First-principles data

Within optB88-vdW//r²SCAN+rVV10, the reaction [C6H5N]H* + AlEt3 → [C6H5N]AlEt2* + C2H6 (AlEt3 = triethylaluminium) at a full inhibitor layer of aniline (bound by aniline → C6H6N* + ½ H2; 2.6 per nm²) on clean (110) facet of Mo (lateral cell area: 1.54 nm²) (remark: not checked against measurements) is found to have an apparent barrier (transition state vs. separated reactants) of 0.05 eV, a reaction barrier from the adsorbed state of 1.20 eV, a reaction energy before product desorption, relative to the separated reactants of -1.53 eV and a ΔE, separated reactants → separated products of -1.19 eV.
Within r²SCAN+rVV10, a surface Zn atom (bonded to 3 O, and to N of the adsorbate; 1.6 Å below the adsorbate-free surface's top heavy atom) beside intact adsorbed HNMe2 on InGaZnO4 (amorphous, bare surface) (surface coverage 0.86 nm⁻²) (remark: one small patch, and a learned potential made the glass) is found to have a smallest bonded Zn–O distance of 1.91 Å, a longest Zn-O bond distance of 2.04 Å and a distance from surface Zn to the bonded N atom of the adsorbate of 2.04 Å.
An N atom (in NH; bonded to H, and to 3 W of the surface) of reacted NH2 (split into NH (on W) and H (on W)) on bare W(110) (coverage 0.88 per nm²) was studied in PBEsol ΔSCF on r²SCAN+rVV10 geometries (remark: not checked against measurements; other products may be lower), where its shift in N 1s core ionisation energy (binding energy plus adsorbate-free surface work function) relative to nitrogen attached to 3 H in NH3 gas equals -2.93 eV.
Within HSE06 hybrid DFT, In on Sn's site in free-standing monolayer SnO (remark: such values missed their lab check) is found to have a transition level ε(0/1+) measured from the VBM of 0.77 eV, a transition level ε(0/1+) measured down from the CBM of 3.22 eV, a vacuum-referenced (+1/0) charge transition level of -5.33 eV, a transition level ε(1-/0) measured from the VBM of 1.82 eV, a transition level ε(1-/0) measured down from the CBM of 2.18 eV and a vacuum-referenced (0/-1) charge transition level of -4.28 eV.
AlCl3 adsorbed on Al/Ir-terminated IrAl(110) was studied in detailed balance with unit sticking on rev-vdW-DF2 (remark: this method missed its lab check on binding energies), where its log10 of the desorption rate constant in s⁻¹ at 200 °C equals -4.7, its log10 of the desorption rate constant in s⁻¹ at 300 °C equals -1.1 and its log10 of the desorption rate constant in s⁻¹ at 400 °C equals 1.5.
A Zr atom (bonded to 4 Cl, and to 2 Ir of the surface) of intact adsorbed ZrCl4 on uncovered (111) face of iridium (surface coverage 0.98 nm⁻²) was studied in PBEsol ΔSCF on r²SCAN+rVV10 geometries (remark: not checked against measurements; less sure for a transition metal in a compound), where its shift in Zr 3d5/2 core ionisation energy (binding energy plus adsorbate-free surface work function) relative to zirconium attached to 4 Cl in ZrCl4 gas equals -3.07 eV.
wurtzite-type Al0.75Sc0.25N substituted with zinc on 6.25% of the cation sites and compensating nitrogen vacancies on 2.08% of the nitrogen sites (relaxed lattice parameters and positions (zero stress), one Al33Sc12Zn3N47 SQS, no configurational averaging) was studied in DFT-LDA (remark: not checked against measurements), where its a lattice parameter equals 3.215 Å and its unit-cell edge c equals 4.980 Å.
Bis(cyclopentadienyl)dimethylhafnium adsorbed on bare TiN(100) surface (lateral cell area: 1.16 nm²) was studied in transition-state theory on r²SCAN+rVV10 (remark: not checked against measurements), where its Arrhenius activation energy of molecular desorption at 250 °C equals 0.90 eV, its log₁₀ of the Arrhenius prefactor for desorption of the intact molecule, in s⁻¹, at 250 °C equals 18.1, its log10 of the rate constant for non-dissociative desorption in s⁻¹ at 150 °C equals 7.4, its log10 of the rate constant for non-dissociative desorption in s⁻¹ at 250 °C equals 9.5, its log10 of the rate constant for non-dissociative desorption in s⁻¹ at 350 °C equals 10.8 and its log10 of the rate constant for non-dissociative desorption in s⁻¹ at 450 °C equals 11.8.
Within LAK + Boltzmann transport with a constant mean free path, tetragonal ZrH2 (relaxed using the r2SCAN functional) (remark: the same calculation in r2SCAN missed its lab check) is found to have an apparent carrier concentration from the magnitude of the mean Hall coefficient at 295 K of 1.59 ×10²² cm⁻³ and a ratio of Hall mobility to mean free path (in nm) at 295 K of 2.05 cm2/V·s.
the gas-phase reaction B(NEt2)3 → BH(NEt2)2 + EtN=CHMe was studied in transition-state theory on PBE0-D3(BJ) (remark: not checked against measurements), where its base-10 logarithm of the high-pressure limiting rate constant (in s⁻¹) at 200 °C equals -16.2, its base-10 logarithm of the high-pressure limiting rate constant (in s⁻¹) at 300 °C equals -10.8 and its base-10 logarithm of the high-pressure limiting rate constant (in s⁻¹) at 400 °C equals -7.0.
H elimination from cyclo[CH(SiH)CHCHCHCH]* to give cyclo[CH(Si)CHCHCHCH]* + H* on the Si-terminated (011) face of IrSi (b < a < c) was studied in harmonic transition-state theory on r²SCAN+rVV10//rev-vdW-DF2 (remark: the same calculation in rev-vdW-DF2 missed its lab check on barriers), where its log₁₀ of the forward rate constant k_f (s⁻¹) at 200 °C equals 9.5, its log₁₀ of the forward rate constant k_f (s⁻¹) at 300 °C equals 10.2, its log₁₀ of the forward rate constant k_f (s⁻¹) at 400 °C equals 10.7 and its 300 °C reverse rate constant per site at unit coverages, log10(k/s⁻¹) equals 11.8.
Within ωB97M-V//r²SCAN+rVV10, the reaction Ba* + 2 F* + Al(CH3)3(g) → Ba vacancy + BaF(CH3)(g) + AlF(CH3)2(g) at a top Ba atom (originally bonded to 7 F) on BaF2(111) (lateral cell area of 1.48 nm²) (remark: r2SCAN+rVV10 missed its lab check on which materials etch) is found to have an energy change of the overall reaction per etched atom of 6.94 eV.
heavily doped InAs (F-43m) with 3.12% substitution of As by S ([S] = 5.6×10²⁰ cm⁻³) (ordered doping with neutral centers, lattice parameters constrained to undoped r2SCAN+rVV10 values, excluding spin-orbit coupling) was studied in HSE06 on r²SCAN geometries (remark: not checked against measurements), where its E_F relative to the CB edge (undoped host, rigid bands, equal number of added electrons) equals 1.359 eV and its N(E_F) of the undoped host with rigid bands filled to the same electron concentration equals 3e+21 per eV per cm³.
Within CCSD(T)//PBE0-D3(BJ), the gas-phase reaction SnCl2(OH)2 → SnCl(OH)2 + Cl is found to have a BDE at 298 K of 357.3 kJ mol⁻¹.
Hf substituting for Pb in ordered PbZr0.5Ti0.5O3 (R3m) (at the 3a Wyckoff position with 9 O nearest neighbours, average distance 2.77 Å) was studied in DD-RSH-CAM (remark: a lower state may be missing; a further charge may be stable), where its q_max (stable charge states) equals 2 e and its minimum stable charge state equals 0.00 e.
Within CCSD(T)//ωB97X-D3(BJ), the gas-phase formation of Zn(SiCl3)(C2H5) and C2H6 from Zn(C2H5)2 and SiHCl3 by silylation (remark: not checked against measurements) is found to have a molar reaction enthalpy Δ_rH at T = 298 K of -48.1 kJ mol⁻¹.
Within r²SCAN+rVV10//rev-vdW-DF2, CH3CH(CH3)NC(CH3)O adsorbed on Co(0001) (remark: the same calculation in rev-vdW-DF2 missed its lab check) is found to have an energy of formation from CH4(g), H2O(g), NH3(g) and H2(g) of 3.57 eV.
Within B2GP-PLYP-D3(BJ)//ωB97X-D3(BJ), the gas-phase dissociative electron attachment e⁻ + Si(O)Me2 → SiMe2 + O⁻ (remark: not checked against measurements) is found to have a minimum energy thermochemically required for the reaction at 0 K of 5.23 eV.
Within rev-vdW-DF2, CH2C(C)C(C)CH(ads) on Ru(10-11) is found to have a minimum adsorbate–surface C–Ru distance of 2.04 Å, a longest C-C bond length in the adsorbate of 1.49 Å and an internal C-H bond length of the adsorbate of 1.10 Å.
antipolar orthorhombic (Pbca) Hf0.5Zr0.5O2 with Mn on 3.12% of the cation sites and compensating vacancies on 1.56% of the O sites (stress-free, one quasi-random Zr16Hf15MnO63 cell) was studied in r²SCAN+rVV10, where its ECN of Mn equals 5.9, its d_mean(Mn), bond length equals 2.183 Å, its ECN of Hf equals 6.7, its d_mean(Hf), bond length equals 2.127 Å, its ECN of Zr equals 6.8 and its d_mean(Zr), bond length equals 2.148 Å.
C2H2* → CHC* + H* on Al-precovered Al/Ni-terminated NiAl(110) (12.8 Al/nm²) (simulation cell of 0.94 nm² in the surface plane) was studied in harmonic transition-state theory on r²SCAN+rVV10//rev-vdW-DF2 (remark: the same calculation in rev-vdW-DF2 missed its lab check on clean surfaces' barriers; the barrier may be too high, as the path starts above the reactants' lowest state), where its log₁₀ of the forward rate constant k_f (s⁻¹) at 200 °C equals -2.7, its log₁₀ of the forward rate constant k_f (s⁻¹) at 300 °C equals 0.1, its log₁₀ of the forward rate constant k_f (s⁻¹) at 400 °C equals 2.1 and its log10 of the reactive uptake coefficient per gas-surface collision at T = 300 °C equals 0.0.
Within BEEF-vdW on rev-vdW-DF2 geometries, an ordered monolayer of C6H6O (R-OH → RO* + ½ H2, R = phenyl) on clean Cu(111) single-crystal surface (remark: this kind of calculation missed its lab check) is found to have an energetically most favorable coverage on a per-molecule basis (out of 3.64, 4.55 and 5.21) of 4.55 molecules/nm².
Within HSE06-D3(BJ)//r²SCAN+rVV10, the reaction SiH4(g) + Cl* → SiH3* + HCl(g) (exchange with a surface group; the two bonds swap partners) at a surface Ge atom next to Si on Si(001)-(2×1):Cl (2.36 nm² slab cell) (remark: not checked against measurements; other bonds change too) is found to have an energy of reaction between isolated reactants and isolated products of 0.10 eV and a reaction energy excluding product desorption (separated reactants to adsorbed products) of 0.21 eV.
The Ru interstitial in Si2N2O (Cmc21) (at the lowest point of the migration energy curve) was studied in r2SCAN meta-GGA (remark: a rival form or path lies close; not checked against measurements), where its relaxation volume in charge state +1 with the Fermi level at the valence band maximum equals -0.3 Å3 and its relaxation volume for q = +1, E_F at the CBM equals 10.3 Å3.
Within transition-state theory on optB88-vdW//r²SCAN+rVV10, RuO4 adsorbed on amorphous SiO2 with 4.1 F per nm² (1.45 nm² cell, gas at 10 Pa) (remark: not checked against measurements; one patch of a glass that a learned potential made; the slab has a lower form) is found to have a log10 θ_mol,eq (fractional, non-reactive) at 250 °C of -6.2.
Within r2SCAN meta-GGA, an excess Sc atom in non-crystalline SiO2 (q = 0, ensemble mean over amorphous models, lowest-energy site in each) (remark: a learned potential made the glass) is found to have a Bader charge on the Sc atom of 1.97 e and a total spin moment of the cell of 1 Bohr magnetons.
a free-standing (001) film of 6 cation layers cut from tetragonal (P42/nmc) Hf0.5Zr0.5O2 (indexed on a 3.6 × 3.6 × 5.2 Å cell, Hf and Zr in alternate planes, with 2 HF taken up on each face per 26 Å² cell) was studied in r²SCAN+rVV10 (remark: not checked against measurements; it may have no barrier to the lower form; only metastable), where its mean effective coordination number CN_eff for cation plane 1 from the top surface and its counterpart from the bottom surface equals 6.6, its mean effective coordination number CN_eff for cation plane 2 from the top surface and its counterpart from the bottom surface equals 7.0 and its mean effective coordination number CN_eff for cation plane 3 from the top surface and its counterpart from the bottom surface equals 7.1.
The Ti-B pair (Ti(Mg)–B(Mg)) in MgO (Fm-3m) (charge +2, C1 but nearly Cs symmetry, local vibrational mode: the highest of 4) was studied in r2SCAN meta-GGA (remark: its lab check passed, but had no case like this), where its ¹¹B→¹⁰B isotope shift of the harmonic frequency for the defect's B atom equals 42.1 cm⁻¹.
Within HSE06 at r²SCAN's lattice, the H-Sc pair (H(i)–Sc(Si)) in 4H-SiC (4H polytype, charge -2, Cs symmetry, local vibrational mode: the 3rd highest of 3) is found to have an ω_harm (96-site cell, 1 k-point) of 1290 cm⁻¹.
the gas-phase dissociative ionization e⁻ + RhMe(CO) → RhMe⁺ + CO + 2 e⁻ was studied in ωB97M-V//ωB97X-D3(BJ) (remark: not checked against measurements; unsure, as CCSD(T) disagrees), where its minimum energy thermochemically required for the reaction at 0 K equals 9.51 eV.
The band of the antisymmetric Si-H stretch of SiH2 bonded to Ge and Si (one mode per cell) at the reacting site after the step Si2H6(g) → Si2H5* + H* (at neighbouring atoms of two dimers in one row (bare Ge and bare Ge)) on bare Ge(001) slab with the (2×1) reconstruction (lateral cell size 2.6 nm²) was studied in r²SCAN+rVV10 (remark: the product may have lower forms), where its mean bond distance of the stretching bonds equals 1.486 Å and its axial component of the bond's Cartesian interatomic force constant equals 16.6 eV/Å².
gaseous AlCl2(OSiMe3)⁻ (doublet, anion of: dichloro(trimethylsiloxo)aluminium) was studied in ωB97X-D3(BJ), where its Hirshfeld partial charge on aluminum equals 0.17 e, its Hirshfeld charge q(Cl) per atom equals -0.36 e, its Hirshfeld charge on the trimethylsiloxo ligand equals -0.47 e, its spin population (Hirshfeld) of the aluminum atom equals 0.79, its Hirshfeld spin population per Cl atom equals 0.08 and its Hirshfeld spin population on the trimethylsiloxo ligand equals 0.06.